[DFT (PBE)] TaPb2SiGe4 (#111): incompressibility = 51 GPa
[DFT (PBEsol)] ZrTiS4 (P21/m), (010) surface, 3.7 Å film: calculated E_g^dir = 1.498 eV